| Formula | Space group | Case | Method | Result |
|---|---|---|---|---|
| ordered Hf0.5Zr0.5S2 | P-3m1 | +3% equibiaxial strain in (0001) | r2SCAN+rVV10 | volume 23.5 Å³ per atom |
| IrNiSi4 | P4/mmm | - | GGA-PBEsol | volume 14.1 Å³ per atom |
| SrCaAsI | Pmm2 | - | DFT-LDA | mean electron effective mass 0.25 electron masses |
| ordered CsCl0.5Br0.5 | R-3m | - | PET-OMat-S+D3(BJ) (machine-learned potential) | bulk modulus 12 GPa |